We ran transition-state theory on HSE06-D3(BJ)//r2SCAN+rVV10 on MoCl5 adsorbed on a full inhibitor layer of methanesulfonic acid (bound by MeSO3H + NH2* → CH3SO3* + NH3; 3.4 per nm²), less one molecule per cell, on amorphous Si3N4 with 4.3 NH2 and 4.3 NH per nm² (1.16 nm² cell) (remark: not checked against measurements; one patch of a glass that a learned potential made; the slab has a lower form; with estimated vibrations) and found that its Arrhenius activation energy of molecular desorption at 400 °C is 1.21 eV, its lg(k_des/s⁻¹), molecular desorption, T = 250 °C is 7.4, its lg(k_des/s⁻¹), molecular desorption, T = 400 °C is 10.0 and its lg(k_des/s⁻¹), molecular desorption, T = 550 °C is 11.7. We ran transition-state theory on rev-vdW-DF2//r2SCAN+rVV10 on RuO4 adsorbed on a full inhibitor layer of ethanol (bound by EtOH → C2H5O* + ½ H2; 4.7 per nm²) on clean Cu(111) (supercell area of 1.48 nm²) (remark: not checked against measurements; the inhibitors move aside, over an unknown barrier; with estimated vibrations) and found that its Arrhenius activation energy of molecular desorption at 250 °C is 2.30 eV, its lg(k_des/s⁻¹), molecular desorption, T = 150 °C is -10.4, its lg(k_des/s⁻¹), molecular desorption, T = 250 °C is -5.1 and its lg(k_des/s⁻¹), molecular desorption, T = 350 °C is -1.6. When tricarbonyl(cycloheptatriene)molybdenum adsorbed on a full inhibitor layer of pyridine (bound by pyridine → C5H4N* + ½ H2; 4.6 per nm²) on clean Mo(110) (supercell area of 1.54 nm²) is calculated with transition-state theory on optB88-vdW//r2SCAN+rVV10 (remark: not checked against measurements; with estimated vibrations), the Arrhenius activation energy of molecular desorption at 250 °C is 0.62 eV, the lg(k_des/s⁻¹), molecular desorption, T = 150 °C is 10.5, the lg(k_des/s⁻¹), molecular desorption, T = 250 °C is 12.0 and the lg(k_des/s⁻¹), molecular desorption, T = 350 °C is 12.9. When dicarbonyl(methylcyclopentadienyl)(nitrosyl)molybdenum adsorbed on a full inhibitor layer of bis(dimethylamino)dimethylsilane (bound by SiMe2(NMe2)2 + H* → SiC4H12N* + C2H7N; 1.8 per nm²) on amorphous Al2O3 with 7.2 OH per nm² (1.11 nm² cell) is calculated with transition-state theory on r2SCAN+rVV10 (remark: not checked against measurements; one patch of a glass that a learned potential made; the slab has a lower form; with estimated vibrations), the Arrhenius activation energy of molecular desorption at 250 °C is 0.53 eV, the log10 of the pre-exponential for desorption of the adsorbed molecule without reaction, in s⁻¹, at 250 °C is 17.9, the lg(k_des/s⁻¹), molecular desorption, T = 150 °C is 11.5 and the lg(k_des/s⁻¹), molecular desorption, T = 250 °C is 12.8. When SiH3Cl adsorbed on methylated amorphous SiO2 (a model of SiOCH), with 2.8 Si-CH3 and 1.4 OH per nm² (1.45 nm² cell) is calculated with transition-state theory on rev-vdW-DF2//r2SCAN+rVV10 (remark: not checked against measurements; one patch of a glass that a learned potential made; the slab may have a lower form), the Arrhenius activation energy of molecular desorption at 250 °C is 0.31 eV, the lg(k_des/s⁻¹), molecular desorption, T = 150 °C is 11.6, the lg(k_des/s⁻¹), molecular desorption, T = 250 °C is 12.3, the lg(k_des/s⁻¹), molecular desorption, T = 350 °C is 12.7 and the lg(k_des/s⁻¹), molecular desorption, T = 450 °C is 13.0. When (cyclopentadienyl)tris(dimethylamido)hafnium adsorbed on Ru(0001) precovered with one monolayer of H in threefold fcc hollows (supercell area of 1.01 nm²) is calculated with transition-state theory on optB88-vdW//r2SCAN+rVV10 (remark: not checked against measurements; a lower, reacted state exists; another reaction may be faster), the Arrhenius activation energy of molecular desorption at 250 °C is 1.02 eV, the lg(k_des/s⁻¹), molecular desorption, T = 150 °C is 6.9, the lg(k_des/s⁻¹), molecular desorption, T = 250 °C is 9.3, the lg(k_des/s⁻¹), molecular desorption, T = 350 °C is 10.9 and the lg(k_des/s⁻¹), molecular desorption, T = 450 °C is 12.0. When tetrakis(dimethylamido)hafnium adsorbed on a full inhibitor layer of acetylacetone (enol) (bound by Hacac + OH* → C5H7O2* + H2O; 2.8 per nm²) on native cobalt oxide, modelled as wurtzite CoO(0001) with 5.7 bridging OH/nm² (supercell area of 1.40 nm²) is calculated with transition-state theory on r2SCAN+rVV10 (remark: not checked against measurements; with estimated vibrations), the Arrhenius activation energy of molecular desorption at 250 °C is 0.65 eV, the log10 of the pre-exponential for desorption of the adsorbed molecule without reaction, in s⁻¹, at 250 °C is 19.1, the lg(k_des/s⁻¹), molecular desorption, T = 150 °C is 11.4 and the lg(k_des/s⁻¹), molecular desorption, T = 250 °C is 12.9. We ran transition-state theory on HSE06-D3(BJ)//r2SCAN+rVV10 on HfCl4 adsorbed on a full inhibitor layer of butanethiol (bound by BuSH + OH* → C4H9S* + H2O; 3.3 per nm²) on a-HfO2 (6.7 OH/nm²) (supercell area of 1.19 nm²) (remark: not checked against measurements; one patch of a glass that a learned potential made; with estimated vibrations) and found that its Arrhenius activation energy of molecular desorption at 250 °C is 1.66 eV, its lg(k_des/s⁻¹), molecular desorption, T = 150 °C is -1.6, its lg(k_des/s⁻¹), molecular desorption, T = 250 °C is 2.2 and its lg(k_des/s⁻¹), molecular desorption, T = 350 °C is 4.7. When Mo(CO)6 adsorbed on a full inhibitor layer of butyl(dimethylamino)dimethylsilane (bound by SiMe2(nBu)(NMe2) → SiC8H20N* + ½ H2; 2.0 per nm²) on clean W(110) (supercell area of 1.48 nm²) is calculated with transition-state theory on optB88-vdW//r2SCAN+rVV10 (remark: not checked against measurements; it binds more strongly between the inhibitors; with estimated vibrations), the Arrhenius activation energy of molecular desorption at 250 °C is 0.61 eV, the lg(k_des/s⁻¹), molecular desorption, T = 150 °C is 9.1, the lg(k_des/s⁻¹), molecular desorption, T = 250 °C is 10.5 and the lg(k_des/s⁻¹), molecular desorption, T = 350 °C is 11.4. We ran transition-state theory on HSE06-D3(BJ)//r2SCAN+rVV10 on tricarbonyl(trimethylenemethane)ruthenium adsorbed on a full inhibitor layer of butanethiol (bound by BuSH + OH* → C4H9S* + H2O; 2.7 per nm²) on amorphous TiO2 with 4.1 OH per nm² (1.46 nm² cell) (remark: not checked against measurements; one patch of a glass that a learned potential made; with estimated vibrations) and found that its Arrhenius activation energy of molecular desorption at 250 °C is 0.72 eV, its lg(k_des/s⁻¹), molecular desorption, T = 150 °C is 9.0, its lg(k_des/s⁻¹), molecular desorption, T = 250 °C is 10.6 and its lg(k_des/s⁻¹), molecular desorption, T = 350 °C is 11.7. We ran transition-state theory on rev-vdW-DF2//r2SCAN+rVV10 on SiH3(NSi2H6) adsorbed on clean (100)-oriented TiN surface (supercell area of 1.16 nm²) (remark: not checked against measurements) and found that its Arrhenius activation energy of molecular desorption at 250 °C is 1.49 eV, its lg(k_des/s⁻¹), molecular desorption, T = 150 °C is 3.0, its lg(k_des/s⁻¹), molecular desorption, T = 250 °C is 6.4, its lg(k_des/s⁻¹), molecular desorption, T = 350 °C is 8.6 and its lg(k_des/s⁻¹), molecular desorption, T = 450 °C is 10.3. We ran transition-state theory on rev-vdW-DF2//r2SCAN+rVV10 on methylsilane adsorbed on clean Si0.5Ge0.5(100)-p(2×2) with buckled dimers (supercell area of 1.22 nm²) (remark: not checked against measurements; one random arrangement of the alloy) and found that its Arrhenius activation energy of molecular desorption at 250 °C is 0.41 eV, its lg(k_des/s⁻¹), molecular desorption, T = 150 °C is 10.8, its lg(k_des/s⁻¹), molecular desorption, T = 250 °C is 11.8, its lg(k_des/s⁻¹), molecular desorption, T = 350 °C is 12.4 and its lg(k_des/s⁻¹), molecular desorption, T = 450 °C is 12.8.